Calculated properties

CsNiBr₃ (cesium nickel bromide) (No. 194), (112̄0)-oriented surface, 14.8 Å film
functional: DFT (LDA)
electron affinity (EA): 4.76 eV

CaSnO₃ (calcium tin oxide) (No. 148), Zr_{Ca}, 1 in 8
functional: DFT-r2SCAN
a-axis length: 5.566 Å
c: 14.98 Å
average distance from the impurity site to the 6 nearest atoms: 2.134 Å
lattice volume change on a per-atom basis: 0.214 %

w-BN, Fe_{B}, 1 in 36
functional: DFT-HSE06
calculated largest gap near EF: 2.966 eV
calculated HOMO-LUMO gap: 2.966 eV
net spin magnetisation per cell: 5 μ_B
largest local spin magnetic moment μ_spin: 3.622 μ_B
observed: undoped BN (hexagonal, P63/mmc): band gap = 5.96 eV

Zr-Ti-Zn compound Zr₄TiZn (No. 123)
functional: MACE-MPA-0 (machine-learned potential)
remark: doubtful: it relaxed to a cell whose proportions differ from the given one's by over 8%
softest optical mode frequency at q = 0 (negative if unstable): 77.43 cm-1

ordered InP₀.₈₇₅As₀.₁₂₅ (No. 47)
functional: DFT-r2SCAN
DOS within ~0.4 eV of EF: 0.427 states/eV per atom

ordered AlP₀.₅As₀.₅ (No. 122)
functional: MACE-MPA-0 (machine-learned potential)
enthalpy of formation: -0.56 eV/atom

YbMgGe (ytterbium magnesium germanide) (No. 62), (100)-oriented surface, 14.4 Å film
functional: DFT-r2SCAN
DOS within ~0.2 eV of EF: 3.078 states/eV per atom

La3Bi2Se (P-3m1), (10-10) surface, 7.8 Å film
functional: DFT-r2SCAN
DOS within ~0.2 eV of EF: 0.687 states/eV per atom

TiSiSb (No. 129), (100)-oriented surface, 5.4 Å film
functional: DFT-r2SCAN
calculated Eg: 0.00 eV

Ti2CrCo (Fm-3m)
functional: MACE-MPA-0 (machine-learned potential)
average volume per atom: 13.3 Å^3/atom

SnSi9 (I-4), neutral Sn interstitial, 30-atom cell
functional: DFT-HSE06
calculated HOMO-LUMO gap: 0.000 eV

Ta3W5 (Im-3m)
functional: rev-vdW-DF2
remark: doubtful: it includes the strain energy of another functional's geometry
ΔE_mix vs. Im3̄m W and Im3̄m Ta: -101.8 meV atom⁻¹

Ruddlesden-Popper Ba₂SnO₄ (No. 139), (100)-oriented surface, 6.2 Å film
functional: MS1
E_vac − E_VBM: 3.85 eV

La3GaO (C2/m), (110) surface, 12.4 Å film
functional: DFT-r2SCAN
calculated Eg: 0.00 eV

LuSeO3F (P21/m), (010) surface, 6.9 Å film
functional: DFT-r2SCAN
surface formation energy: 0.48 J/m^2

InGaTe3 (Cc), (010) surface, 19.2 Å film
functional: DFT-PBEsol
surface formation energy: 0.29 J/m^2